First-principles data

Compound & Space group & System & Functional & Remark & Result \\
\hline
amorphous In-Ga-Zn-O (In:Ga:Zn = 2:1:3) & - & Zn atom (bonded to 4 O; 2.53 Å from the defect) at interstitial H (charge +1; as a hydroxyl; nearest metals In at 2.4 Å, Zn at 2.4 Å, Zn at 2.5 Å, Zn at 2.6 Å and Zn at 2.7 Å) & HSE06 on r2SCAN geometries & such values missed their lab check; a learned potential made the glass & ⁶⁷Zn NMR quadrupolar coupling parameter C_Q -11.1 MHz \\
insertion SiBr$_4$(g) + GeH$_2$(g) → GeH$_2$BrSiBr$_3$(g) & - & - & transition-state theory with Eckart tunneling on CCSD(T)//ωB97X-D3(BJ) & the same calculation in ωB97M-V missed its lab check on rates; overstated, as the saddle lies below the reactants; may be far slower at low pressure; its basis overbinds saddles with such heavy atoms, so the barrier is probably too low & log₁₀[k$_∞$(100 °C)/(cm³ molec⁻¹ s⁻¹)] -14.2; log₁₀[k$_∞$(200 °C)/(cm³ molec⁻¹ s⁻¹)] -14.1; log₁₀[k$_∞$(300 °C)/(cm³ molec⁻¹ s⁻¹)] -14.0; log₁₀[k$_∞$(400 °C)/(cm³ molec⁻¹ s⁻¹)] -13.9 \\
amorphous In-Ga-Zn oxide (In:Ga:Zn = 5:1:3) & - & In atom (bonded to 5 O and 1 H; to 6 O without the defect; 2.18 Å from the defect) at an O vacancy holding one H (charge +1; as H on metal; the missing O was bonded to 2 In and 2 Zn; nearest metals Zn at 1.8 Å, In at 2.2 Å, In at 2.2 Å, Zn at 2.9 Å and Zn at 3.5 Å) & HSE06 on r2SCAN geometries & such values missed their lab check, which had only other elements; a learned potential made the glass; the sign means little, as η is near 1 & indium-115 quadrupolar coupling C_Q -207 MHz \\
hexagonal La2O3 & P-3m1 & Sb on La's site, charge +1, spin 1/2, about C3v symmetry, nucleus: La with 7 O at 2.34 to 2.66 Å, 3.65 Å from the atom with the most spin, mean of 3 alike & DD-PBE0 on HSE06 geometries & this charge is never the stable one & net spin within the atom's Voronoi cell 0.002 electrons \\
amorphous InGaZnO4 (cooled at 3 K/ps) & - & O atom (neighbours In at 2.18 Å (which has 5 O), In at 2.23 Å (4 O), In at 2.23 Å (5 O), In at 2.25 Å (6 O); 2.77 Å from the defect) at an O vacancy holding one H (charge 0; as H on metal; the missing O was bonded to 2 In and 1 Zn; nearest metals In at 1.9 Å, In at 2.1 Å, Zn at 2.1 Å, Ga at 3.3 Å and Zn at 3.4 Å) & HSE06 on r2SCAN geometries & a learned potential made the glass; it may ionize in a larger cell; this form is never the stable one in HSE06 & s contribution to the local spin moment in the PAW sphere 0.017 electrons; p spin population ρ$_p$ inside the atom's PAW sphere 0.069 electrons \\
the reaction H2* → 2 H* on Si-terminated IrSi(011) (axes b < a < c) precovered with 8.9 Cl per nm² & - & 1.57 nm² cell & r2SCAN+rVV10//rev-vdW-DF2 & the same calculation in rev-vdW-DF2 missed its lab check on clean surfaces' barriers; the top lies below the separated reactants or products & reaction barrier measured from the adsorbed reactant -0.02 eV; E$_a$ of the reverse step, with the products adsorbed apart as the reference 1.35 eV; E$_{TS}$ relative to the gas-phase reactant -0.27 eV \\
aminated monoclinic HfO2(001), with 3.8 bridging NH2 and 3.8 bridging OH per nm² & - & O atom (bonded to H and C, and to Hf of the surface; accepting an H bond from N, donating an H bond to O) of intact adsorbed EtOH, coverage 0.95 per nm² & PBEsol ΔSCF on r2SCAN+rVV10 geometries & its lab check passed, but had no case like this; the surface is metastable, as it has a lower form & E$_B$(O 1s) (adsorbate-free surface E$_{vac}$ = 0, calibrated to one experimental line) 537.93 eV; ΔE$_B$(O 1s) relative to the substrate line 3.11 eV \\
a shorted capacitor of tetragonal (P4mm) PbTiO3 (001) on SrO-ended SrRuO3(001) and under Pt(001) & - & 17 cation planes thick, ending in TiO2, cubic perovskite SrRuO3 and fcc Pt strained to fit the film, abrupt single-domain model, polarized away from the top interface & TASK on r2SCAN+rVV10 geometries & the same calculation in HSE06 missed its lab check; carriers spilled into the film in r2SCAN+rVV10, so barriers and fields reflect a pinned band edge, not the interface & φ$_{Bn}$ at the interface where P points from the electrode into the film 0.87 eV; Schottky barrier for electrons Φ$_{Bn}$ (P toward the contact) -0.42 eV; p-type SBH (polarization away from the interface) 1.62 eV; hole barrier Φ$_h$ at the interface with positive bound polarization charge 2.91 eV \\
otherwise bare InN(10-10) & - & reaction GaCl2* + H* → GaCl* + HCl(g) (elimination from an adsorbed fragment; the group's Cl leaves with the other site's H) at two bonded surface atoms (In-H and N-GaCl2), 1.61 nm² cell & RPBE//r2SCAN+rVV10 & not checked against measurements; the surface rearranged as it relaxed & ΔE to the non-interacting products (reaction energy) 0.78 eV \\
amorphous In-Ga-Zn-O (In:Ga:Zn = 4:1:1) & - & O atom (neighbours In at 2.04 Å (which has 5 O), In at 2.10 Å (5 O), In at 2.11 Å (5 O), In at 2.44 Å (7 O)), defect-free, quenched sample 7, rearranged to a lower form, 1 eV broadening, energy scale calibrated to ZnO's measured peak & r2SCAN with a full core hole & such values missed their lab check; a learned potential made the glass & onset energy of the oxygen K-edge NEXAFS spectrum at the 0.25 Mb level 531.85 eV; centre of gravity of the oxygen K-edge X-ray absorption spectrum over 528–548 eV 538.38 eV; photon energy of the 1st of 3 absorption maxima at the oxygen K edge 533.4 eV; energy position of oxygen K-edge XANES peak 2 of 3 539.2 eV; hν at O K-edge XAS peak 3 of 3 543.5 eV \\
diamond(111), with one H on each top C atom & - & etch step (*C)3CH + HF(g) → (*C)2CHF + *CH (HF breaking the C-C back bond), 0.88 nm² cell & rev-vdW-DF2//r2SCAN+rVV10 & not checked against measurements & binding energy of the reactant to the surface (negative if bound) -0.10 eV; E$_{rxn}$ (product minus isolated reactants) 5.01 eV \\
reaction Ru(CH2CHCHCH2)(PhEt)* → Ru(CH2CHCHCH2)* + PhEt* on Ru(0001) precovered with 10.1 H per nm² & - & 1.59 nm² cell, PhEt: ethylbenzene & RPBE//rev-vdW-DF2 & the search may have missed a lower arrangement of the layer & E$_{TS}$ relative to the gas-phase reactant 0.09 eV \\
non-crystalline GeSe & - & reaction Ge-Ge + NH3 → Ge-NH2 + H-Ge of one molecule with one Ge-Ge bond, at the bond with the lowest transition state found & r2SCAN on r2SCAN+rVV10 geometries & barely checked against measurements; a learned potential made the glass; probably about 0.2 eV too low, to judge by coupled cluster on molecules & E$_{act}$ with respect to the molecule's most favorable state next to the bond 1.11 eV \\
Ti(CH$_3$CH(CH$_3$)O)4 + CH$_3$OH → Ti(CH$_3$CH(CH$_3$)O)3(CH$_3$O) + CH$_3$CH(CH$_3$)OH (gas phase) & - & - & transition-state theory with Eckart tunneling on ωB97M-V//ωB97X-D3(BJ) & this method missed its lab check on rates & log₁₀[k$_∞$(100 °C)/(cm³ molec⁻¹ s⁻¹)] -16.3; log₁₀[k$_∞$(200 °C)/(cm³ molec⁻¹ s⁻¹)] -16.1; log₁₀[k$_∞$(300 °C)/(cm³ molec⁻¹ s⁻¹)] -15.9; log₁₀[k$_∞$(400 °C)/(cm³ molec⁻¹ s⁻¹)] -15.8 \\
Si dangling bond (Si_3≡Si•) with added O near the HfSiO$_4$/Si(001) interface & - & 0.6 Å into the Si from interface 2, the lower (001) face of Si against HfSiO4 & HSE06 hybrid DFT & one site in one model; the passivant also bonds to other atoms; the defect moves or rebonds away from this site; its rebonding leaves an atom further out short of a bond & total spin magnetization in charge state +1 0.00 μB; shortest bond length of the O atom, to Si, charge state +1 1.573 angstrom; IAO charge of the O atom, charge state +1 -0.83 e \\
a single Co adatom on two layers of pseudomorphic Nb on Mo(110) & - & - & r2SCAN+rVV10 & this method missed its lab check on metal adatoms; functionals disagree on its spin; the added element's arrangement is assumed & atomic adsorption energy with respect to the isolated atom (negative means binding) -4.054 eV \\
ordered Hf$_{0.5}$Zr$_{0.5}$O$_2$ & Pc & pair made of Hf-site Al and Hf-site Y, polar orthorhombic phase, Hf and Zr in alternate (001) planes, charge -1, spin 1/2, about C1 symmetry & r2SCAN on HSE06 geometries & this charge is never the stable one & total net spin on aluminum atoms -0.01 electrons; total net spin on hafnium atoms 0.00 electrons; total net spin on oxygen atoms 1.02 electrons; total net spin on yttrium atoms 0.00 electrons; total net spin on zirconium atoms -0.01 electrons \\
perovskite SrZrO3 with 1 La for Sr and 1 Li for Sr in 8 formula units & - & lowest arrangement found, stress-free, space group Pm, pseudocubic axes a ≤ b ≤ c & DFT-LDA & the same calculation in r2SCAN+rVV10 missed its lab check; the cell is polar, so this may be a frozen ferroelectric's response & frequency of the a-polarised soft phonon 92 1/cm; frequency of the b-polarised soft phonon 221 1/cm; frequency of the c-polarised soft phonon 212 1/cm; a-axis soft-mode contribution normalized to the a-axis ionic dielectric constant 0.25; Δε$_{soft}$/ε$_{ion}$ along b 0.14; fraction of the c-axis ionic permittivity due to the soft mode 0.24 \\
amorphous In-Ga-Zn-O (In:Ga:Zn = 1:2:1) & - & H on metal at an O vacancy holding one H (charge -1; with two electrons trapped on metals) & r2SCAN meta-GGA & such values missed their lab check, which had only other elements; a learned potential made the glass; some sites may ionize in a larger cell; some sites aren't minima in HSE06; some sites include a lasting rearrangement of the glass; most sites are probably less stable than at charge +1 & site-averaged ²H quadrupolar coupling magnitude abs(C_Q) over 5 sites bonded to 1 Ga and 1 Zn 0.076 MHz; site-averaged ²H quadrupolar coupling magnitude abs(C_Q) over 6 sites bonded to 1 In and 1 Zn 0.060 MHz \\
AbbA BccB → AbbA CaaC sliding of GaSe-type In$_2$SSe (Se-In-In-S from the bottom) on GaSe-type In$_2$SSe (S-In-In-Se from the bottom) & - & sites lettered from the bottom, anions in capitals & DFT-LDA & the same calculation in r2SCAN+rVV10 missed its lab check & shear domain wall thickness in the FK model 3.47 nm \\
interfacial Re in the Cu(111)/Ta-TaN(0001) coincidence interface (Ta-terminated TaN, WC structure type) & - & substituting for Cu 1.1 Å from the interface plane, one solute atom per 0.66 nm², matched at 4:3 surface cells, rotated by 30°, TaN strained by -0.6% and -0.6% & r2SCAN meta-GGA & not checked against measurements; an idealized interface, with no sites tried inside the TaN & solute binding energy relative to a substitutional site in bulk Cu, negative if bound -0.97 eV \\
a Si dangling bond (backed by three C) near the interface of nitrided SiO2 on the polar faces of 4H-SiC & - & 0.7 Å into the 4H-SiC from interface 1, the Si face, (0001), of 4H-SiC against nitrided SiO2, total charge 0, reaction: Si-H + HF → Si-F + H2 & RPBE & one path at one site in one model; not checked against measurements & E$_{TS}$ − E$_{IS}$ 1.64 eV \\
free-standing (110)-cut membrane of rutile-structured TiO$_2$ (P42/mnm) comprising 6 cationic layers & - & 2×1 cell, bare, doped with 1 Zn for Ti and 1 O vacancy per 38 Å² cell, dopants in the outermost cation layer & r2SCAN on r2SCAN+rVV10 geometries & not checked against measurements & solution energy (taking up wurtzite ZnO and giving off rutile TiO2) 1.282 eV per Zn; vacuum-level offset of the doped film minus that of the undoped film (dopant-side face relative to the opposite face) -0.37 eV \\
interstitial H near the interface of amorphous Al2O3 on monolayer MoS2 & - & 0.3 Å into the monolayer MoS2 from interface 2, bonded to 1 O at charge +1, bonded to 1 S at charge -1 & HSE06+D3(BJ) & one site in one model; one charge is only metastable; includes a wider rearrangement of the stack; its depth differs with its charge; this method missed its lab check; includes rebonding & ΔQ (+1/-1) 15.8 amu^½ Å \\